Compound; Space group; System; Functional; Remark; Result
CoSi; #198; substitutional Nb on the Si site; PBEsol; not checked against measurements; "formation energy relative to the most stable Nb site in the extreme Co-rich limit, where a native defect has zero formation energy 0.00 eV; formation energy relative to the most stable Nb site in the extreme Si-rich limit, where a native defect has zero formation energy 0.66 eV; defect formation energy relative to the lowest-energy Nb site, with chemical potentials halfway between their extremes 0.00 eV"
TiSi2; #70; substitutional Nb on the Si site, lattice parameters ordered a < b < c; PBEsol; not checked against measurements; "formation energy relative to the most stable Nb site in the extreme Ti-rich limit, where a native defect has zero formation energy 0.65 eV; formation energy relative to the most stable Nb site in the extreme Si-rich limit, where a native defect has zero formation energy 5.94 eV; defect formation energy relative to the lowest-energy Nb site, with chemical potentials halfway between their extremes 3.30 eV"